removal of one chlorine atom from an isolated SbCl₃(OH₂) molecule to leave SbCl₂(OH₂) by ωB97M-V//ωB97X-D3(BJ) (remark: not checked against measurements) => ΔE_diss(0 K) 3.42 eV
asymmetric Σ33 CSL boundary in bcc Mo with interstitial O, planes (2̄ 1̄3 5)/(3̄ 3̄ 2), misorientation 33.6°, MLFF-screened site, rank 18 out of 90 counting from the most stable, areal solute concentration 0.72 atoms/nm² by RPBE (remark: not checked against measurements) => segregation energy vs. lowest-energy bulk site in Mo (E_seg < 0: bound) -1.85 eV
gaseous ZrMeF2⁻, singlet, anion of: difluoro(methyl)zirconium by ωB97M-V//ωB97X-D3(BJ) => singlet–triplet electronic energy gap (E_T − E_S) 0.44 eV
(0001)-oriented α-Al₂O₃ with its surface hydroxylated to 15.3 bridging OH per nm², surface Al atom (bonded to 5 O; 1.3 Å below the adsorbate-free surface's top heavy atom) beside the adsorbed product of the step OH* + CF3COOH → O2CCF3* + H2O, θ = 0.73 nm⁻² by r2SCAN ΔSCF on r2SCAN+rVV10 geometries (remark: its lab check passed, but had no case like this; the product may have lower forms) => binding energy offset of the aluminum 2p3/2 photoemission peak from the substrate's own peak 0.40 eV, Al 2p3/2 XPS shift due to initial-state effects, measured from the substrate's own peak 0.22 eV, Al 2p3/2 core-level shift from the substrate line (final-state part only) 0.18 eV
[Mn(H₂O)₆]²⁺ complex in water, sextet state, octahedral geometry by B3LYP-D4/C-PCM with 12 explicit outer waters => Mn–water bond distance (avg.) 2.230 Å, average number of H-bonds donated to outer-shell waters 12, mean number of H-bonds accepted by the solute from the outer waters 3.5
tungsten trioxide [P2₁/c], Sn_W center by r2SCAN (remark: this charge state isn't settled) => Bader charge on Sn for defect charge state q = +2 2.64 e, Bader charge on Sn for defect charge state q = +1 2.68 e, Bader charge on Sn for defect charge state q = -2 2.71 e
fluorine-on-oxygen substitutional defect in InGaZnO₄ (amorphous, low density, 5.53 g/cm³), averaged over sites by HSE06 (relaxed in HSE06) (remark: a learned potential made the glass; not checked against measurements) => energy change on filling the oxygen vacancy from ½F₂ (charge 0 before and +1 after, Fermi level at the conduction band edge, negative if favourable) -4.23 eV, energy change on filling the oxygen vacancy from ½F₂ (charge +2 before and +1 after, Fermi level at the conduction band edge, negative if favourable) -4.60 eV
bixbyite In2O3 [Ia-3], Ni on In's site, charge -1, spin 1, on the In site with 6 O at a mean 2.18 Å, about S6 symmetry, nucleus: Ni with 6 O at 2.15 Å, part of the defect and with the most spin by HSE06 => spin density integrated over the atom's Voronoi cell 1.762 electrons, s-projected spin magnetization within the atom's PAW sphere 0.003 electrons, atomic p spin population ρ_p (PAW sphere) 0.001 electrons, integrated d spin density inside the atomic PAW sphere 1.744 electrons
amorphous HfO₂ surface with an OH density of 6.7 nm⁻², SiH4 adsorbed, 1.19 nm² supercell by optB88-vdW//r2SCAN+rVV10 (remark: not checked against measurements; one patch of a glass that a learned potential made) => ΔE_ads for the molecularly adsorbed state (negative = stable) -0.43 eV
clean W(110) surface, reaction SiH2I2 → SiHI* + H* + I* (in which further bonds part too), 1.13 nm² supercell by r2SCAN+rVV10 (remark: not checked against measurements; other bonds change too) => ΔE_rxn (separated reactants → adsorbed products) -5.45 eV
oxygen vacancy complexed with NH in the vicinity of the SiO₂/InGaZnO₄ interface (both amorphous, model 2), distance from interface 1 into the amorphous InGaZnO₄: 1.2 Å by HISS (remark: one site in one model; shallow levels aren't counted) => equilibrium charge state for E_F = E_VBM of a-InGaZnO₄ 1 e, most stable charge state when E_F lies at the CBM of a-InGaZnO₄ 0.00 e
free-standing (0001) film of 5 cation layers cut from layered hexagonal (P63/mmc) AlN, indexed with a = 3.3 Å, b = 3.3 Å, c = 4.1 Å, no adsorbates by r2SCAN+rVV10 (remark: this method missed its lab check) => cation layer 1–2 spacing change vs. bulk (layer 1 at surface, avg. of both sides) -2.9 %, cation layer 2–3 spacing change vs. bulk (layer 1 at surface, avg. of both sides) 0.5 %
indium nitride [P6₃mc], a-type threading dislocation, 1/3⟨11-20⟩ dislocation on (11̄00), line parallel to [0001], energetically preferred core among those found, dipole separation 19 Å by r2SCAN (remark: the same calculation in HSE06 missed its lab check; a filled level lies in the conduction band, which a lone core would probably empty) => highest occupied level relative to the bulk VBM (bulk band gap 0.08 eV) 0.62 eV, LUMO energy above the bulk valence-band edge, with a bulk bandgap of 0.08 eV 0.75 eV
an isolated pair of neutral Sc and Xe atoms, lowest electronic state found, relative to the separate atoms by scalar-relativistic r2SCAN (remark: not checked against measurements) => interaction energy at a separation of 3.25 Å 0.141 eV, interaction energy at a separation of 3.5 Å 0.075 eV, interaction energy at a separation of 3.75 Å 0.037 eV
single Nb-for-Al substitution in the terminating Al plane of RuAl(100) by rev-vdW-DF2 (remark: run without spin, though it may be magnetic) => Δz of Nb from the topmost clean-surface atoms (positive outward) 0.12 Å, off-site displacement of Nb 0.12 Å, Nb–Ru NN distance 2.49 Å, Nb–Al NN distance 2.95 Å, AIM atomic charge q_Nb 0.88 e, maximum host-atom displacement Δr_max 0.07 Å
adlayer of cymene on Ru(0001), 1.59 nm² cell, cymene: p-cymene by rev-vdW-DF2 (remark: a forced packing, past saturation) => electron work function at a surface coverage of 2.5 nm⁻² 3.06 eV, adsorbate Bader charge, averaged over the adlayer, at 2.5 adsorbates/nm² -0.56 e